Computed values

Formula & Symmetry & Case & Theory & Remark & Result \\
\hline
Mo$_{2}$S$_{3}$Te & - & rhenium-on-molybdenum substitution (ReMo) (next to 4 S and 2 Te) in a sheet, 1 in 12 & DFT (r2SCAN) & - & lattice constant a 3.278 Å; lattice constant b 5.659 Å; height between the outermost atoms 3.474 Å; mean distance from the doped site to its 6 nearest neighbours 2.484 Å; change in area per atom 0.499 % \\
Zr$_{3}$TiN$_{4}$ & P$\bar{1}$, no. 2 & neutral titanium vacancy (VTi), 32-atom cell & BEEF-vdW & - & density of states within about 0.4 eV of the Fermi level 0.324 states/eV per atom \\
CrMn2Al & P4/mmm & - & MACE-MPA-0 (machine-learned potential) & - & bulk modulus 135 GPa \\
Ge$_{3}$Sb$_{2}$Se$_{2}$Te$_{4}$ & Cm, no. 8 & neutral tellurium vacancy (VTe) (site 2 of 4), 33-atom cell, from the pure elements & DFT (r2SCAN) & doubtful: it includes the strain energy of another functional's geometry & defect formation energy 1.30 eV \\
Zr5Si3N & P-31m & neutral N vacancy, 54-atom cell, from the pure elements & r²SCAN+SOC & doubtful: it includes the strain energy of another functional's geometry & defect formation energy 3.22 eV \\
VMnFeAl & F$\bar{4}$3m, no. 216 & germanium-on-aluminum substitution (Ge$_{\mathrm{Al}}$), 1 in 8 & DFT-PBEsol & - & density of states within about 0.4 eV of the Fermi level 0.786 states/eV per atom; spin polarisation near the Fermi level -49.85 %; net spin moment of the cell 6.536 μB; largest spin moment on one atom 0.711 μB \\
ScSe$_{2}$ & - & zirconium-on-scandium substitution (ZrSc) in a sheet, 1 in 12 & r²SCAN+D3(BJ) & - & electron affinity 4.97 eV \\
Ba$_{3}$SiO$_{5}$ & I4/mcm, no. 140 & lithium-on-silicon substitution (LiSi), 1 in 4 & r²SCAN+D3(BJ)-ATM & doubtful: the cell isn't fully relaxed & net spin moment of the cell 3 μB; largest spin moment on one atom 0.457 μB \\
Ti$_{2}$Ru$_{2}$NiAl & P3m1, no. 156 & neutral aluminum-on-titanium antisite defect (AlTi) (next to 3 Al, 3 Ni, 5 Ru and 3 Ti), 36-atom cell, from the pure elements & hybrid DFT (HSE06) & doubtful: it includes the strain energy of another functional's geometry & defect formation energy -0.60 eV \\
CrCo$_{3}$(111) surface & Pm$\bar{3}$m, no. 221 & 8.0 Å film & PBEsol+DMFT & - & largest lasting moment of a d shell in the paramagnet 1.217 μB; largest instantaneous moment of a d shell 2.534 μB; mass enhancement of the quasiparticles 1.824 \\
Pd$_{5}$Al$_{3}$ & Pbam, no. 55 & - & hybrid DFT (HSE06) & - & density of states within about 0.4 eV of the Fermi level 0.260 states/eV per atom \\
TaNbCo3Al3 & P4mm & neutral Ta-on-Nb antisite, 32-atom cell, from the pure elements & DFT (r2SCAN) & - & defect formation energy 0.17 eV \\